Computed values

Q: What does MS-B86bl give for In3GaAl2As6 (P3m1) (remark: doubtful: the gap is so narrow that the bands may be inverted)?
A: The mean electron mass is 0.03 m_e.

Q: What does SevenNet-l3i5 (machine-learned potential) give for YNi2Cu4 (I4/mmm)?
A: The elastic constant C44 is 34.32 GPa, the Poisson's ratio (Hill average) is 0.352, the longitudinal speed of sound in a polycrystal is 4.702 km/s, the transverse speed of sound in a polycrystal is 2.249 km/s and the elastic Debye temperature is 314.0 K.

Q: What does HISS give for Ti3AuN (Pm-3m) (+2% (001) biaxial strain) (remark: doubtful: the cells may be in different spin or electronic states, so their differences needn't come from the stated change)?
A: The density of states within about 0.2 eV of the Fermi level is 0.232 states/eV per atom, the spin polarisation near the Fermi level is 10.27 %, the largest spin moment on one atom is 0.658 μB and the energy relative to the unstrained cell is -32.67 meV/atom.

Task: estimate the LDA (VWN) result for YFI2 (P63/mmc).
Answer: mean electron mass 0.71 m_e

Task: estimate the LAK result for CaZn5As4 (P-3m1) (remark: doubtful: it includes the strain energy of another functional's geometry).
Answer: energy of formation -0.4 eV/atom

Q: What does r²SCAN give for Ba2CoAuN (P4/mmm)?
A: The volume is 23 Å³/atom.

Q: What does r²SCAN give for MgSn5 (P-6m2)?
A: The density of states within about 0.2 eV of the Fermi level is 0.481 states/eV per atom, the Drude plasma energy (mean over directions) is 8.442 eV, the Drude plasma energy (in the basal plane) is 9.127 eV, the Drude plasma energy (along c) is 6.869 eV, the resistivity times mean free path, ρλ (mean over directions) is 8.894 10⁻¹⁶ Ω m² and the resistivity times mean free path, ρλ (in the basal plane) is 8.014 10⁻¹⁶ Ω m².

Q: What does HSE06 give for Cu2MgSiSe2Te2 (Fmm2)?
A: The energy of formation is -0.5 eV/atom.

As measured, InSb (zincblende, F-43m) has a band gap of 0.18 eV (298 K).
Q: What does M06-2X give for InSb (P42/mnm)?
A: The calculated smallest direct gap is 2.836 eV.

Task: estimate the PET-OMat-S (machine-learned potential) result for Hf2Ge2SeS (P4mm).
Answer: highest zone-centre vibration of the computed cell 263.1 cm⁻¹ and energy of mixing from HfGeSe and HfGeS in the P4/nmm structure 11.91 meV/atom

Q: What does SG4 give for CaAsS3 (R-3)?
A: The calculated band gap is 2.2 eV.

Q: What does BEEF-vdW give for MgCu2SiSe4 (I-42m)?
A: The mean electron mass is 0.12 m_e.

Q: What does HSE06 give for ZrRh2Ni (P4/mmm) (remark: without LO-TO splitting)?
A: The top optical phonon is 237 cm-1.

Task: estimate the HISS result for Li3IrO4 (Cmmm) (remark: not the ground state).
Answer: largest spin moment on one atom 0.998 μB

When unstrained CdO (monteponite, Fm-3m) is measured, the density is 8.2386 g/cm³ (X-ray).
Task: estimate the r²SCAN result for CdO (R3m) (-1% [0001] uniaxial strain).
Answer: lattice constant a 3.631 Å, lattice constant c 25.63 Å, density 6.558 g/cm³, mean distance to the nearest neighbour 2.191 Å, shortest distance from Cd to its first shell of neighbours 2.190 Å and longest distance from Cd to its first shell of neighbours 2.217 Å

Task: estimate the HSE06+D3 result for stibnite (Sb2S3) (-1% [001] uniaxial strain).
Answer: longest distance from Sb to its first shell of neighbours 2.827 Å and mean transverse strain 0.252 %